First-principles data

compound, system, theory, remark, adsorption energy E_ads (negative = exothermic) [eV]
"AlMe2Cl adsorbed on Ru(0001), with a full layer of H in fcc hollows", "non-dissociative adsorption, θ = 0.99 nm⁻²", rev-vdW-DF2, "not checked against measurements; counts from the monomer, though the vapour can be largely dimers", -0.50